DFT-r2SCAN gives Y2CrAlC (P4/mmm) an unscreened Drude plasma energy of 2.37 eV, a minimum Drude plasma frequency over polarization directions of 1.99 eV, a lowest plasmon energy of 14.11 eV, an absorptance averaged over the solar spectrum in the opaque limit of 51 %, a VLT (10 nm film) of 26 % and a spectral extent of optical hyperbolicity of 0.00 eV.
DFT-r2SCAN predicts that intermetallic Eu3Ag2 (P4/mbm) has an unscreened Drude plasma energy of 2.55 eV, a minimum Drude plasma frequency over polarization directions of 2.32 eV, a lowest plasmon energy of 8.85 eV, a −ε1/ε2 at 633 nm of 0.55, an absorptance averaged over the solar spectrum in the opaque limit of 39 % and a VLT (10 nm film) of 40 %.